1. corundum (Al2O3), arsenic atom occupying an oxygen lattice site (As_O), charge 0, spin 1/2, about C2 symmetry, nucleus: Al with 5 O at 1.76 to 2.17 Å and 1 As at 2.15 Å, 2.15 Å from the atom with the most spin, mean of 2 alike: HSE aluminum-27 nuclear quadrupole coupling eQV_zz/h -18.8 MHz, η_EFG 0.31, N↑ − N↓ in the atom's Voronoi cell 0.004 electrons, PAW-sphere s spin population of the atom -0.003 electrons, integrated p spin density inside the atomic PAW sphere -0.003 electrons, N_d↑ − N_d↓ in the atom's PAW sphere 0.001 electrons
2. wurtzite AlN (P63mc), As on Al's site, charge +1, spin 1/2, about Cs symmetry, nucleus: Al with 4 N at 1.88 to 1.90 Å, 4.68 Å from the atom with the most spin, mean of 2 alike: r2SCAN on HSE06 geometries (remark: this charge is never the stable one) aluminum-27 nuclear quadrupole coupling eQV_zz/h 1.90 MHz, N↑ − N↓ in the atom's Voronoi cell 0.002 electrons